Compound & Symmetry & Case & Functional & Remark & Result \\
\hline
Fe-Pt-Pd compound Fe$_{5}$Pt$_{4}$Pd & P2/m & (1 1 0)-oriented surface, 6.9 Å thick film & HSE06 hybrid DFT & - & electronic DOS in a window of about ±0.2 eV centered on the Fermi energy 0.286 states/eV per atom; DOS spin polarization near E$_{F}$ -10.83 %; maximum atom-resolved spin moment 3.543 μB \\
Ba-Mg-Au-Ag compound BaMgAuAg & R3m & - & DFT-LDA & doubtful: it includes the strain energy of another functional's geometry & ΔE$_{f}$ -0.44 eV per atom \\
Sc-Ti-Ir compound ScTiIr & Pnma & - & r²SCAN+SOC & - & calculated band gap 0.00 eV \\
calcium tungsten nitride (Ca$_{2}$W$_{2}$N$_{5}$) & C2/m & (0 0 1)-oriented surface, 17.1 Å thick film & r2SCAN meta-GGA & - & average nearest-neighbor distance ⟨d$_{NN}$⟩ 1.979 Å; extent of the slab's atomic coordinates along the surface normal 15.97 Å; shortest interatomic distance 1.763 Å \\
Hf3Zn3N & Fd-3m & Ta substituting for Hf, 1 in 12 & r2SCAN meta-GGA & - & electronic DOS in a window of about ±0.4 eV centered on the Fermi energy 0.532 states/eV per atom \\
indium selenide (In$_{3}$Se$_{2}$) & Fdd2 & (1 0 0)-oriented surface, 12.1 Å thick film & r2SCAN meta-GGA & doubtful: it includes the strain energy of another functional's geometry & surface formation energy 0.16 J/m2 \\
Co2NiB & I-4 & - & r2SCAN meta-GGA & - & net magnetization 0.84 μB/atom \\
Re1 S4 Se2 W2 & Cm & isolated sheet, number of layers: 2 & rVV10 & doubtful & work function 4.30 eV \\
Fe-Pt-Pd-Cu compound FePtPdCu & I-4m2 & Pb$_\text{Pd}$, 1 out of 8 & MS-PBEl & doubtful: it includes the strain energy of another functional's geometry & substitutional energy 1.71 eV \\
BCNa(11-20) surface & P6$_{3}$/mmc & 5.6 Å thick film & r²SCAN+D3(BJ)-ATM & - & E$_{vac}$ − E$_{CBM}$ 1.79 eV \\
Tl2Cu2ZrS4 & C2/m & neutral S-on-Cu antisite, 27-atom cell, from the pure elements & DFT-LDA & doubtful: it includes the strain energy of another functional's geometry & energy of formation 0.95 eV \\
Ru-Rh-Ni-Al compound Ru$_{2}$RhNi$_{2}$Al$_{5}$ & P4mm & (1 1 0)-oriented surface, 4.2 Å thick film & r2SCAN meta-GGA & - & average nearest-neighbor distance ⟨d$_{NN}$⟩ 2.477 Å; extent of the slab's atomic coordinates along the surface normal 2.255 Å; shortest interatomic distance 2.426 Å \\